DFT results

one Ar atom on free-standing monolayer 1H-WSe2 with one Se vacancy in the upper face
functional: transition-state theory on rev-vdW-DF2 on r2SCAN+rVV10 geometries
remark: not checked against measurements; bonds of the sheet break open; new bonds form within the sheet; rough, by a factor of ten or more; no tunnelling
log10 of the through-sheet barrier-crossing rate (s⁻¹ per pore, from the gas phase at 1 bar, 25 °C): -140.9
log10 of the through-sheet barrier-crossing rate (s⁻¹ per pore, from the gas phase at 1 bar, 400 °C): -59.1

strontium-doped Hf$_{0.75}$Zr$_{0.25}$O$_{2}$, antipolar orthorhombic phase (Pbca), 6.25% of cation sites doped, 3.12% of oxygen sites vacant as compensation, zero stress, one Hf$_{23}$Zr$_{7}$Sr$_{2}$O$_{62}$ special quasirandom structure (SQS)
functional: r2SCAN+rVV10
average QTAIM atomic charge of Sr: 1.60 e
average QTAIM atomic charge of Hf: 2.72 e
average QTAIM atomic charge of Zr: 2.68 e
average QTAIM atomic charge of O: -1.36 e

amorphous In-Zn-O with In:Zn = 5:1, O atom (bonded to 4 In; 2.88 Å from the defect) at an O vacancy holding two H (charge 0; as two H on metals; the missing O was bonded to 2 In and 1 Zn; nearest metals Zn at 1.9 Å, In at 2.2 Å, In at 2.4 Å, Zn at 3.2 Å and In at 3.4 Å)
functional: r2SCAN
remark: such values missed their lab check; a learned potential made the glass; the structure isn't a minimum in HSE06
¹⁷O NMR quadrupolar coupling parameter C_Q: -1.86 MHz
EFG asymmetry parameter η: 0.33

atomic Br adsorbed on Si-terminated NbSi$_{2}$(10$\bar{1}$2) precovered with 6.5 Br per nm², simulation cell of 1.53 nm² in the surface plane
functional: rev-vdW-DF2
remark: this method missed its lab check on clean surfaces; the surface itself rearranges
adsorption energy (negative values indicate binding): -2.43 eV
shift in adsorption energy vs. the clean surface (positive if weaker): 0.84 eV

OH-covered β-Ga$_{2}$O$_{3}$(010) (terminal hydroxyl density 5.8 nm⁻², bridging hydroxyl density 5.8 nm⁻²), surface O atom (bonded to H and Ga, and to Si of the adsorbate; donating an H bond to O; 0.2 Å above the adsorbate-free surface's top heavy atom) beside the adsorbed product of the step O-H* + Si2Cl6 → O-Si(SiCl3)Cl2* + HCl (SiCl3 = trichlorosilyl), surface coverage 0.73 nm⁻²
functional: HSE06 ΔSCF on r2SCAN+rVV10 geometries
remark: its lab check passed, but had no case like this; the product may have lower forms
O 1s binding energy (referenced to the vacuum level of the adsorbate-free surface, calibrated to one measured line): 537.22 eV
O 1s core-level shift with respect to the substrate line: 1.47 eV

glassy WO$_{3}$, reaction W-O + H2S → W-SH + H-O of one molecule with one W-O bond, at one 1.7 Å bond picked for a low product, with the attacked W bonded to 4 O, and the leaving O to 1 W
functional: r2SCAN+rVV10
remark: this method missed its lab check on reaction energies; a learned potential made the glass; its cells are open ones, with large voids; the search is unsure in glasses with a metal; the attacked bond doesn't fully break
reaction energy ΔE referenced to the isolated molecule and the bare glass, negative if favorable: -0.96 eV

reaction Ru(C6H6)(chd)* → Ru(C6H6)* + chd* on Al-terminated RuAl(100) precovered with 14.9 Al per nm², 1.61 nm² cell, chd: 1,3-cyclohexadiene
functional: optB88-vdW//rev-vdW-DF2
remark: the same calculation in rev-vdW-DF2 missed its lab check on clean surfaces' barriers; the barrier may be too high, as the path starts above the reactants' lowest state; the layer is metastable; no saddle, and the path may rise further
peak energy of the proposed reaction pathway with respect to the adsorbed reactant: 3.11 eV
apparent activation energy along the proposed path, relative to the reactant in the gas phase: 2.14 eV

fluorinated monoclinic HfO2(001), with 7.6 bridging F per nm², F atom (bonded to Mo; F-Mo 1.80 Å; one of 2 alike) of intact adsorbed MoF6, coverage 0.95 per nm²
functional: PBEsol ΔSCF on r2SCAN+rVV10 geometries
remark: its lab check passed, but had no case like this; one of several forms of this termination; the surface is metastable, as it has a lower form; partly dissociated, with a bond stretched by over 18%; at best metastable, as a reacted form is lower; less sure, as electrons probably drifted into a level that the hole pulls down
F 1s binding energy (referenced to the vacuum level of the adsorbate-free surface, calibrated to one measured line): 691.84 eV

Si$_{0.5}$Ge$_{0.5}$(100)-2×1 with one H saturating the dangling bond of each dimer atom, etch step (*Ge)(*Si)(*SiH)GeH + H2O(g) → (*Si)(*SiH)GeH(OH) + *GeH (H2O breaking the Ge-Ge back bond), Ge site, starting neighbours H 1.54 Å, Si 2.40 Å, Si 2.46 Å, Ge 2.44 Å, the 2.44 Å bond breaks, 1.22 nm² surface cell
functional: transition-state theory on HSE06-D3(BJ)//r2SCAN+rVV10
remark: r2SCAN+rVV10 missed its lab check on barriers; one random arrangement of the alloy
log10 of the reaction rate per free site in s⁻¹ from the gas phase at 1 Torr and 25 °C: -24.7
log10 of the reaction rate per free site in s⁻¹ from the gas phase at 1 Torr and 250 °C: -13.1
log10 of the reaction rate per free site in s⁻¹ from the gas phase at 1 Torr and 600 °C: -6.8
log10 of the rate constant in s⁻¹ for reaction from the adsorbed state at 25 °C: -18.7
log10 of the rate constant in s⁻¹ for reaction from the adsorbed state at 250 °C: -5.9

the reaction Cu(P(CH3)3)(Cp)* → Cu(Cp)* + P(CH3)3* on Al/Cu-terminated θ-CuAl2(101)
functional: rev-vdW-DF2
d(Cu–P) at the transition state for the bond being cleaved: 2.92 Å
modulus of the imaginary harmonic frequency of the transition structure on a rigid slab: 74 cm-1
transition-state net Bader charge of the adsorbate: -0.74 e
ΔE$_{ZPE}$‡ for the forward reaction: -0.02 eV

α-cristobalite SiO$_{2}$(101) surface with 4.9 single silanol groups per nm², band of the scissor of CH2 bonded to C and Zn (one mode per cell) at the reacting site after the step Hf-O-H* + ZnEt2 → Hf-O-ZnEt* + C2H6 (earlier: HfCl4 binds at O-H and loses Cl as HCl, then H2O replaces the grafted group's Cl with OH, releasing HCl (three times)), lateral cell size 1.6 nm²
functional: r2SCAN+rVV10
remark: not checked against measurements; the product may have lower forms
infrared band strength per cell for out-of-plane polarisation: 0.6 km/mol

the aqueous cleavage of the Hf-N bond of HfF3-NH2 (a cluster model of the oxidised surface of a nitride of Hf) by acid hydrolysis with H3O⁺, 3 further explicit waters, etchant at 1 mol/L, hydrolysis
functional: ωB97M-V/SMD//B3LYP-D4
remark: this method missed its lab check; includes the metal's uptake of water; the metal may hold too few waters
ΔE$_{elec}$ of the reactant complex vs. separated reactants: -253.5 kJ mol⁻¹
electronic energy of the transition state relative to the separated reactants (Hf-N breaks and H transfer): -205.0 kJ/mol
E$_{elec}$(PC) rel. to isolated reactants: -254.2 kJ mol⁻¹

a free-standing (111) film of 6 cation layers cut from polar orthorhombic (Pca21) ZrO2, polar axis c, with 1 × (OH⁻ added on the positive face and H⁺ added on the negative face), doped with 1 Al for Zr and 1 interstitial H per 46 Å² cell, dopants in the outermost cation layer at the polarization's positive face
functional: one-shot HSE06 on r2SCAN+rVV10 orbitals and geometries
remark: not checked against measurements; sensitive to the arrangement of H; the k-mesh can miss a band edge
ionization potential E$_{vac}$ − E$_{VBM}$ at the positively polarized surface: 7.77 eV
IP (P⁻ surface): 7.05 eV
electron affinity of the positive polar surface: 2.28 eV
electron affinity (negative polarization face): 1.57 eV
computed energy band gap (counting any surface states): 5.48 eV

Be on Mo's site in amorphous MoN, mean over sites
functional: r2SCAN
remark: not checked against measurements; a learned potential made the glass; other atoms move most in some hops; sites were chosen for an easy hop of the host's atom
E$_{m}$ (hop into adjacent Mo vacancy): 0.72 eV

cobalt aluminide (Pm$\bar{3}$m, cubic), under uniaxial tension along [221], all other stress components relaxed
functional: r2SCAN
remark: run without spin, though a magnetic state lies lower at the highest stress; past the first instability in r2SCAN
d(Co–Al) of the most stretched bond at tensile strain ε = 17.5%: 2.852 Å
d(Co–Al) of the most stretched bond at tensile strain ε = 20%: 2.914 Å
d(Co–Al) of the most stretched bond at tensile strain ε = 22.5%: 2.976 Å
d(Co–Al) of the most stretched bond at tensile strain ε = 25%: 3.038 Å
d(Co–Al) of the most stretched bond at tensile strain ε = 27.5%: 3.101 Å
d(Co–Al) of the most stretched bond at tensile strain ε = 30%: 3.164 Å

B1 magnesium oxide, point defect Pd$_{\mathrm{Mg}}$, charge 0, spin 1, about Oh symmetry, nucleus: Pd with 6 O at 2.20 Å, part of the defect and with the most spin
functional: PBEsol on HSE06 geometries
remark: transition-metal guests' couplings missed their lab check; the orbital term is left out, and may be large
anisotropic hyperfine parameter b for ¹⁰⁵Pd (A∥ = a + 2b): 0.00 MHz